Calculated properties

Within rev-vdW-DF2//r2SCAN+rVV10, the reaction O-H* + Hf(NMe2)4 → O-Hf(NMe2)3* + HNMe2 (Hf(NMe2)4 = tetrakis(dimethylamido)hafnium) at a full inhibitor layer of butylphosphonic acid (bound by BuPO3H2 + OH* → PC4H10O3* + H2O; 5.4 per nm²), less one molecule per cell, on amorphous Al₂O₃ with 7.2 OH/nm² (1.11 nm² supercell) (remark: not checked against measurements; from a constrained structure, not a true saddle; one patch of a glass that a learned potential made; the reference layer relaxed to a lower form; the slab has a lower form) is found to have a ΔE_TS (vs. separated reactants) of 5.43 eV and an activation energy from the adsorbed state of 6.22 eV. Within rev-vdW-DF2, the reaction Ru(Me-amd)2* → Ru(CH3NC(CH3)NCH2)(Me-amd)* + H* on Al-terminated RuAl(100) (Me-amd: N,N'-dimethylacetamidinate) (remark: this method puts whole depositions too far uphill) is found to have an energy of reaction with all species adsorbed separately of -0.07 eV. Within HSE06 ΔSCF on r2SCAN+rVV10 geometries, a C atom (in C3H9Si; bonded to 3 H and Si; one of 3 alike) of the adsorbed product of the step Si-H* + SiMe3(NMe2) → Si-SiMe3* + HNMe2 on 4H-SiC(0001):H (one H on every first-layer Si) (coverage = 1.02/nm2) (remark: its lab check passed, but had no case like this; the product may have lower forms) is found to have a C 1s core-level binding energy (CLBE, from the surface's pre-adsorption vacuum level, aligned to one measured peak) of 288.84 eV and a C 1s core-level shift with respect to the substrate line of 0.80 eV. Within HSE06 on r2SCAN geometries, an In atom (bonded to 6 O; 3.87 Å from the defect) at an O vacancy holding two H (charge +2; as one H on metal and a hydroxyl; the missing O was bonded to 2 In and 1 Ga; nearest metals Ga at 1.9 Å, In at 2.0 Å, In at 2.3 Å, Ga at 3.3 Å and Zn at 3.6 Å) in amorphous phase of InGaZnO₄ (3 K/ps quench) (remark: such values missed their lab check, which had only other elements; a learned potential made the glass) is found to have an indium-115 quadrupolar coupling C_Q of 201 MHz.